DFT results

As4BeCdSn2 in I-4 / r2SCAN / shear modulus of elasticity 34 GPa / elastic modulus 86 GPa
Au3GeNa in Pa-3 / r2SCAN / shear modulus of elasticity 25 GPa / elastic modulus 68 GPa
Cu4CdGe2S7 in Cc / r2SCAN / shear modulus of elasticity 33 GPa / elastic modulus 86 GPa
PtSe in P42/m / r²SCAN+rVV10 / shear modulus of elasticity 40 GPa / elastic modulus 108 GPa
GeNi2Sr in P6_3/mmc / r2SCAN / shear modulus of elasticity 36 GPa / elastic modulus 94 GPa
AuHoIn in P-62m / PBEsol / shear modulus of elasticity 43 GPa / elastic modulus 112 GPa
NbAs (niobium arsenide) in I4_1md / PBEsol / shear modulus of elasticity 98 GPa / elastic modulus 248 GPa
Ag8Ge4Hg3RuS8Te8 in C2 / r²SCAN+rVV10 / shear modulus of elasticity 14 GPa / elastic modulus 37 GPa
Mg2Si2As3P in C2 / r²SCAN+rVV10 / shear modulus of elasticity 33 GPa / elastic modulus 85 GPa
Ir2SiY in P6_3/mmc / r²SCAN+rVV10 / shear modulus of elasticity 98 GPa / elastic modulus 255 GPa
Sb8Se3 in R-3m / r²SCAN+rVV10 / shear modulus of elasticity 24 GPa / elastic modulus 59 GPa
AsCoP in P2_1/c / r2SCAN / shear modulus of elasticity 122 GPa / elastic modulus 292 GPa
GdIn5Pt2Sn2 in I-4m2 / r2SCAN / shear modulus of elasticity 33 GPa / elastic modulus 87 GPa
ordered In0.5Ga0.5As0.5P0.5 in Pmm2 / r²SCAN+rVV10 / shear modulus of elasticity 39 GPa / elastic modulus 100 GPa
Ca2P2Zn in Cmc2_1 / r2SCAN / shear modulus of elasticity 38 GPa / elastic modulus 94 GPa
Br12CoSc7 in R-3 / r2SCAN / shear modulus of elasticity 18 GPa / elastic modulus 43 GPa
naldrettite (Pd2Sb) / r²SCAN+rVV10 / shear modulus of elasticity 45 GPa / elastic modulus 122 GPa
Ca2N2Zr in P-3m1 / r²SCAN+rVV10 / shear modulus of elasticity 36 GPa / elastic modulus 95 GPa
Ge2O6Zr in Pbcn / r²SCAN+rVV10 / shear modulus of elasticity 123 GPa / elastic modulus 313 GPa
As5Re4S4 in F-43m / r²SCAN+rVV10 / shear modulus of elasticity 61 GPa / elastic modulus 155 GPa
CaCd3S4 in P-43m / r²SCAN+rVV10 / shear modulus of elasticity 11 GPa / elastic modulus 31 GPa
CdS4Sb2 in C2/m / r²SCAN+rVV10 / shear modulus of elasticity 12 GPa / elastic modulus 32 GPa
La2W3O12 (lanthanum(III) tungstate) in C2/c / r2SCAN / shear modulus of elasticity 30 GPa / elastic modulus 78 GPa
In2SbSe in P4/mmm / PBEsol / shear modulus of elasticity 29 GPa / elastic modulus 76 GPa